First-principles data

Formula, Case, Functional, Remark, Result
interstitial H near the interface of Si3N4 on the polar faces of Al0.25Ga0.75N, "3.6 Å into the Al0.25Ga0.75N from interface 1, the metal face, (0001), of Al0.25Ga0.75N against Si3N4, bonded to 1 N at charge +1, bonded to 1 Al + 2 Ga at charge -1", TASK, "one site in one model; the H stays a proton, with its electrons on the stack's own atoms; its depth differs with its charge; the same calculation in HSE06 missed its lab check", "effective electron correlation energy, U_eff, of the defect in charge state 0 -1.28 eV"
amorphous In-Zn oxide (In:Zn = 1:1), "In atom (bonded to 5 O; 3.86 Å from the defect) at interstitial H (charge -1; as a hydroxyl; nearest metals In at 2.7 Å, In at 2.7 Å, In at 2.9 Å, In at 3.1 Å and Zn at 3.1 Å)", LAK on r2SCAN geometries, "such values missed their lab check, which had only other elements; a learned potential made the glass; it may ionize in a larger cell; metals trap two of the electrons, and in HSE06 such forms are almost never as stable as charge +1; includes a lasting rearrangement of the glass", nuclear quadrupole interaction constant C_Q(¹¹⁵In) 305 MHz